DFT results

- CsTiBr3 [P6_3/mmc], biaxially strained by +1% in the (0001) plane: DFT (PBEsol) strain normal to the (0001) plane -0.452 %
- ordered WS0.75Se1.25 [P3m1], biaxially strained by +1% in the (0001) plane: PBE+D3(BJ) strain normal to the (0001) plane -0.352 %
- rhombohedral BiFeO3 [R3c], -1.5% biaxial strain in the (0001) plane: DFT (PBE) strain normal to the (0001) plane 1.175 %
- calcite-type VBO3 [R-3c], -1.2% biaxial strain in the (0001) plane: DFT (PBEsol) strain normal to the (0001) plane 1.399 %
- HfZrCN [P-6m2], biaxially strained by -3% in the (0001) plane: DFT (PBE) strain normal to the (0001) plane 1.241 %
- GeBi2Sb2Te7 [P-3m1], biaxially strained by +1% in the (0001) plane: rev-vdW-DF2 strain normal to the (0001) plane -1.096 %
- W2Mo [P-3m1], biaxially strained by +0.75% in the (0001) plane: DFT (PBEsol) strain normal to the (0001) plane -0.613 %
- CrFe3O6 [R3], -2% biaxial strain in the (0001) plane: DFT (PBE) strain normal to the (0001) plane 1.864 %